First-principles data

At the LAK on r2SCAN geometries level, an O atom (bonded to 4 In; 3.58 Å from the defect) at interstitial H (charge -1; as a hydroxyl; nearest metals In at 2.6 Å, In at 2.7 Å, In at 2.7 Å, In at 2.8 Å and In at 2.9 Å) in amorphous In₂O₃ (a-In₂O₃) (remark: such values missed their lab check; a learned potential made the glass; it may ionize in a larger cell; metals trap two of the electrons, and in HSE06 such forms are almost never as stable as charge +1) shows a ¹⁷O NMR quadrupolar coupling parameter C_Q of -2.38 MHz.
According to HSE06 on r2SCAN geometries, an O atom (bonded to 2 In, 1 Ga and 1 Zn at 1.92 to 2.28 Å) in amorphous InGaZnO₄ cooled from the melt at 270 K/ps (quenched structure 8, no defects) (remark: such values missed their lab check; a learned potential made the glass) has a ¹⁷O NMR quadrupolar coupling parameter C_Q of 3.10 MHz.